First-principles data

When the (11-20) surface of HfZrSbAs (space group P-3m1) (3.9 Å film) is calculated with PBEsol, the calculated band gap is 0.00 eV.
When Ir1 O1 Ti3 (space group I4/mcm) is calculated with r2SCAN, the lattice constant a is 5.680 Å and the lattice constant c is 8.331 Å.
When an Au1 Hf1 Ta1(1 0 0) slab (space group P4/nmm) (10.3 Å slab) is calculated with optB86b-vdW, the work function is 4.10 eV.
When the (100) surface of Mg2CdSe2Te (space group Cmc21) (19.6 Å film) is calculated with PET-OMAD-S (machine-learned potential), the surface energy is 0.42 J/m².
We ran r2SCAN on neutral Hᵢ in B2 Ba1 Ir1 Rh1 (space group I4̄m2) (relative to the pure elements, supercell of 25 atoms) and found that its formation energy is -0.59 eV.
When a K1 Mn1 Te2(1 0 0) slab (space group I4̄m2) (6.4 Å slab) is calculated with r2SCAN, the calculated band gap is 0.00 eV.
When W3As5Br (space group Cm) (far pair) is calculated with MACE-MPA-0 (machine-learned potential), the interaction energy of the pair (negative for attraction) is -0.208 eV.
When a Br1 Cs2 I3 Sn1(1 0 0) slab (space group Immm) (11.5 Å slab) is calculated with rMS-RPBEl, the ionization energy is 4.47 eV.
We ran r2SCAN on a thin film exposing the (110) face of Ba3 Ge4 Pd2 (around 8 Å in thickness, indices relative to the ordered structure's axes, outermost Pd exchanged for Ni) and found that its calculated band gap is 0.00 eV.
We ran r2SCAN on neutral V_Cs in Ag1 Au2 Cs1 Se2 (space group C2/m) (relative to the pure elements, supercell of 36 atoms) and found that its formation energy is 3.60 eV.
When Hf1 Ni2 Si8 Ti1 (space group P1) is calculated with rMS-RPBEl, the density of states within about 0.4 eV of the Fermi level is 0.379 states/eV per atom.
When neutral Fe_Ir in Fe1 Hf2 Ir1 (space group P4/mmm) (32 atoms/cell) is calculated with PBEsol+DMFT, the largest lasting moment of a d shell in the paramagnet is 0.900 μB and the largest instantaneous moment of a d shell is 1.843 μB.